When a C atom (in a molecule with no bond to the surface; bonded to H, C and 2 Co) of intact adsorbed dicobalt hexacarbonyl tert-butylacetylene on hydroxylated α-cristobalite SiO<sub>2</sub>(101) (single silanols, 4.9 OH/nm²) (surface concentration Γ = 0.61 nm⁻²) is calculated with r2SCAN ΔSCF on r2SCAN+rVV10 geometries (remark: not checked against measurements), the core-level C 1s binding-energy shift (relative to C bonded to H, C and 2 Co in gaseous CCTBA) is -0.49 eV, the initial-state part of the C 1s shift (relative to C bonded to H, C and 2 Co in gaseous CCTBA) is 0.09 eV and the final-state (screening) part of the C 1s shift (relative to C bonded to H, C and 2 Co in gaseous CCTBA) is -0.58 eV.

We ran LAK on r2SCAN geometries on an O atom (bonded to 1 Ga and 2 Zn; 3.99 Å from the defect) at interstitial H (charge +1; as a hydroxyl; nearest metals Ga at 2.4 Å, Ga at 2.5 Å, Ga at 2.5 Å, Zn at 3.0 Å and Ga at 3.1 Å) in amorphous Ga-Zn-O with Ga:Zn = 5:1 (remark: such values missed their lab check; a learned potential made the glass) and found that its ¹⁷O quadrupole coupling C_Q (eQV_zz/h) is 4.44 MHz.

When the (Y<sub>Ti</sub>–Al<sub>Ti</sub>) defect complex in anatase (TiO<sub>2</sub>) (charge -1, spin 1/2, about Cs symmetry, nucleus: O with 3 Ti at 1.92 to 2.00 Å, 2.69 Å from the atom with the most spin, mean of 2 alike) is calculated with HSE06 hybrid DFT (remark: this charge is never the stable one; the sign means little, as η is near 1), the e²qQ/h for ¹⁷O is -1.17 MHz and the EFG asymmetry parameter η is 0.99.

When the N PKA in BN (F-43m, no. 216) (PKA coordinated by 4 B, 184-atom supercell, 0 K, recoil direction [-0.2 -1 -0.57], 29° from the direction to a bonded neighbor, impact parameter 0.8 Å with the B atom 1.4 Å ahead, single trajectory, PKA energy 35.7 eV) is calculated with RPBE on r2SCAN geometries (remark: not checked against measurements), the stored energy of the relaxed damage is 14.35 eV.

We ran r2SCAN meta-GGA on an atom of silver in place of silicon at the coincidence boundary between the Si-terminated (111) face of CoSi<sub>2</sub> and (0001)-oriented β-Si<sub>3</sub>N<sub>4</sub> (0.49 nm² of interface per solute atom, surface cell ratio 4:1, relative rotation 0°, residual Si<sub>3</sub>N<sub>4</sub> strain -1.2% / -1.2%) (remark: not checked against measurements; an idealized interface, with no sites tried inside the Si3N4; depends on the coverage, as the cell is narrow; the fracture surfaces are metastable) and found that its free-surface segregation energy from a substitutional site in bulk CoSi<sub>2</sub> (negative if bound), solute on the CoSi<sub>2</sub> fracture surface is -1.25 eV.

When a C atom (in C10H30N5Ta; bonded to 3 H and N; one of 10 alike) of reacted Ta(NMe2)5 (split into C8H24N4Ta (on Hf and O) and C2H6N (on Hf)) on clean monoclinic HfO<sub>2</sub>(001) slab (surface concentration Γ = 0.95 nm⁻²) is calculated with PBEsol ΔSCF on r2SCAN+rVV10 geometries (remark: not checked against measurements; the surface is metastable, as it has a lower form; includes a rearrangement of the slab; other products may be lower), the C 1s binding energy shift with respect to C bonded to 3 H and N in gaseous pentakis(dimethylamido)tantalum is -0.09 eV.

When Pd on N's site in MoN (Pnma) is calculated with r2SCAN meta-GGA, the Bader charge on Pd is -0.78 e, the local magnetic moment on Pd is 0 μ_B, the Ω<sub>rel</sub> is 13.4 Å3, the shortest Pd-Mo interatomic distance is 2.39 Å and the shortest Pd-N interatomic distance is 2.83 Å.

We ran PBEsol on HSE06 geometries on interstitial H (charge 0; spin moment 1 μB; at the interface; nearest its centre are H at 0.0 Å, Si at 1.5 Å and O at 2.4 Å) in a stack of Si<sub>4</sub>O<sub>5</sub>N<sub>2</sub>-covered Si(001) (remark: atoms' shifts narrowly missed their lab check; one small model of the interface; atoms move off their sites) and found that its defect-induced initial-state Si 2p CLS of a single atom at 1.5 Å from the centre of the defect is -0.90 eV, its defect-induced chemical shift of the oxygen 1s binding energy (initial state, one atom, lower-valued of 2 environments at 2.4 Å from the defect centre) is -0.15 eV, its initial-state contribution to the defect-induced O 1s binding-energy shift ΔE<sub>B</sub> of an individual atom 2.4 Å from the defect center (algebraically higher of 2 distinct shifts at that distance) is 0.34 eV, its defect-induced initial-state N 1s CLS of a single atom at 2.5 Å from the centre of the defect is -0.24 eV, its defect-induced initial-state Si 2p CLS of a single atom at 2.8 Å from the centre of the defect is -0.06 eV and its defect-induced initial-state O 1s CLS of a single atom at 2.9 Å from the centre of the defect is 0.11 eV.